CoSi3P3 in P21, n-type carriers by HSE06 + spin-orbit coupling -> peak thermoelectric power factor per relaxation time at room temperature 20 ×10¹⁰ W/(m K² s), peak thermoelectric power factor per relaxation time at 600 K 43 ×10¹⁰ W/(m K² s), peak thermoelectric power factor per relaxation time at 900 K 56 ×10¹⁰ W/(m K² s)
BiAuSrBa in F-43m by r²SCAN -> powder SHG coefficient 39.6 pm/V, maximum SHG coefficient d for parallel pump and harmonic polarizations 54.1 pm/V, optical refractive index 4.355, Miller's ratio 0.007 pm/V
NH4LiBeF4 in Pna21 by r²SCAN (remark: without LO-TO splitting) -> highest optical phonon frequency at Γ 3444 cm⁻¹
perovskite BiSrO3 by r²SCAN -> mean linear CTE at room temperature 11.0 ppm/°C, mean coefficient of linear thermal expansion from 300 to 1000 K 12.0 ppm/°C, mean linear CTE at room temperature (full QHA) 11.6 ppm/°C, thermodynamic Gruneisen parameter (300 K) 1.68, thermal pressure coefficient at room temperature 3.9 MPa/K, volumetric expansion from zero-point vibrations relative to the static lattice 0.63 % of volume
AuAgF4 in I4/mcm, at 300 K by r²SCAN -> cubic-to-harmonic force ratio in percent at classical thermal displacements 20, percentage contribution of four-phonon processes to the scattering of heat-carrying phonons 20, 100 × κC/(κP + κC) 19
Sr6CdSnB6O18 in R-3, n-type carriers by r²SCAN + spin-orbit coupling -> 900 K Seebeck coefficient when doped to 1e+18 carriers per cubic centimeter -569 μV K⁻¹, 900 K Seebeck coefficient when doped to 1e+19 carriers per cubic centimeter -371 μV K⁻¹, 900 K Seebeck coefficient when doped to 1e+20 carriers per cubic centimeter -185 μV K⁻¹, 900 K Seebeck coefficient when doped to 1e+21 carriers per cubic centimeter -47 μV K⁻¹
Sn2P2S6 in P21/c by r²SCAN -> electron Fröhlich coupling constant 3.30, electron polaron binding energy Ep 66 meV, valence-band Fröhlich constant 3.11, h⁺ polaron binding energy 66 meV, average longitudinal optical (LO) phonon energy 19 meV
RhSiTe in P21/c, mobile holes (h⁺) by r²SCAN + spin-orbit coupling (remark: The undoped crystal's own electrons and holes change the coefficient by 10 μV/K or more up to 10¹⁸ per cm³ at 600 K and up to 10¹⁹ at 900 K, and the second set's often at heavier doping and lower temperature too. Those values hang on the gap, and on giving electrons and holes the same relaxation time. r2SCAN usually makes a gap too narrow. HSE06 gives these bands a gap of 0.95 eV) -> 300 K Seebeck coefficient when doped to 1e+18 carriers per cubic centimeter 550 μV K⁻¹, 300 K Seebeck coefficient when doped to 1e+19 carriers per cubic centimeter 354 μV K⁻¹, 300 K Seebeck coefficient when doped to 1e+20 carriers per cubic centimeter 173 μV K⁻¹, 300 K Seebeck coefficient when doped to 1e+21 carriers per cubic centimeter 63 μV K⁻¹
Ni2MnGa in I4/mmm by PBEsol -> plasma frequency of the majority-spin carriers 4.9 eV, Fermi-level DOS of majority-spin electrons 0.24 per eV per atom, EPC constant λ (majority spin) 0.17, electron–phonon transport coupling constant λtr for majority-spin carriers 0.19, ωp for minority-spin electrons 1.7 eV, density of states at the Fermi energy in the minority spin channel 0.16 per eV per atom
Mg6Ge2Si in Immm, holes by HSE06 + spin-orbit coupling -> peak thermoelectric power factor per relaxation time at room temperature 16 ×10¹⁰ W/(m K² s), peak thermoelectric power factor per relaxation time at 600 K 47 ×10¹⁰ W/(m K² s), peak thermoelectric power factor per relaxation time at 900 K 85 ×10¹⁰ W/(m K² s)
HgCs2F4 in I4/mmm, mobile holes (h⁺) by HSE06 + spin-orbit coupling -> 300 K Seebeck coefficient when doped to 1e+18 carriers per cubic centimeter 573 μV K⁻¹, 300 K Seebeck coefficient when doped to 1e+19 carriers per cubic centimeter 376 μV K⁻¹, 300 K Seebeck coefficient when doped to 1e+20 carriers per cubic centimeter 190 μV K⁻¹, 300 K Seebeck coefficient when doped to 1e+21 carriers per cubic centimeter 123 μV K⁻¹
AgGeTeO6 in C2/c by r²SCAN and HSE06 -> maximum polar LO phonon wavenumber 732 cm⁻¹
Ag6MgF8 in R-3 by r²SCAN -> volume per atom 13.5 Å³/atom
Mn2Ge in P-62m by PBEsol -> intrinsic resistivity at 300 K 38.0 μΩ cm
Ba3InB3O9 in R-3, mobile holes (h⁺) by HSE06 + spin-orbit coupling (remark: The holes are so heavy that they may hop rather than move in bands, which the calculation assumes) -> 900 K Seebeck coefficient when doped to 1e+18 carriers per cubic centimeter 846 μV K⁻¹, 900 K Seebeck coefficient when doped to 1e+19 carriers per cubic centimeter 648 μV K⁻¹, 900 K Seebeck coefficient when doped to 1e+20 carriers per cubic centimeter 449 μV K⁻¹, 900 K Seebeck coefficient when doped to 1e+21 carriers per cubic centimeter 248 μV K⁻¹
Ca3GaN3 in P63/m, electrons by r²SCAN + spin-orbit coupling -> 300 K Seebeck coefficient when doped to 1e+18 carriers per cubic centimeter -326 μV K⁻¹, 300 K Seebeck coefficient when doped to 1e+19 carriers per cubic centimeter -146 μV K⁻¹, 300 K Seebeck coefficient when doped to 1e+20 carriers per cubic centimeter -41 μV K⁻¹
Ti2La2O7 in C2/m, at 300 K by r²SCAN -> κL 3.8 W/(m K), kL (no isotope scattering) 3.8 W/(m K), polycrystalline lattice thermal conductivity (100 nm grain size) 3.0 W/(m K), lattice contribution to the thermal diffusivity 1.9 mm²/s, volumetric heat capacity at constant volume 1.97 MJ/(m³ K), specific-heat-weighted anharmonic phonon linewidth in percent of frequency 3.0
CrFeY2O6 in P21/c, at 600 K by r²SCAN+U -> median mean free path of heat-carrying phonons 24 nm, median heat-carrier speed 3.6 km s⁻¹, median phonon lifetime (heat-carrying modes) 4.8 ps
VMnO3 in P-1, at 600 K by r²SCAN+U -> lattice thermal conductivity κL in the a direction 4.4 W/(m K), κL along b 4.3 W/(m K), κL along c 3.8 W/(m K)
ZnGeAsP in I212121, at 600 K by r²SCAN -> single-grain lattice thermal conductivity κl (a axis, 100 nm grain) 4.7 W/(m K), single-grain lattice thermal conductivity κl (b axis, 100 nm grain) 5.0 W/(m K), phonon thermal conductivity in the c direction inside one 100 nm grain 4.4 W/(m K)
NaBiF6 in R-3 by r²SCAN -> distance between the nearest bismuth and fluorine atoms 2.00 Å, distance between the nearest sodium and fluorine atoms 2.28 Å
ScKO2 in R-3m, at 600 K by r²SCAN -> cubic-to-harmonic force ratio in percent at classical thermal displacements 22, percentage contribution of four-phonon processes to the scattering of heat-carrying phonons 13, 100 × κC/(κP + κC) 7
LiKTe in P4/nmm by r²SCAN and r²SCAN+rVV10 -> maximum polar LO phonon wavenumber 348 cm⁻¹
ZrCuKSe3 in Cmcm by r²SCAN + spin-orbit coupling (remark: The undoped crystal's own electrons and holes change the coefficient by 10 μV/K or more up to 10¹⁹ per cm³ at 600 K and up to 10¹⁹ at 900 K, and the second set's often at heavier doping and lower temperature too. Those values hang on the gap, and on giving electrons and holes the same relaxation time. r2SCAN usually makes a gap too narrow. HSE06 gives these bands a gap of 0.96 eV) -> c-axis Seebeck coefficient αc (undoped, T = 300 K) 814 μV K⁻¹, c-axis Seebeck coefficient αc (undoped, T = 600 K) 492 μV K⁻¹, c-axis Seebeck coefficient αc (undoped, T = 900 K) 376 μV K⁻¹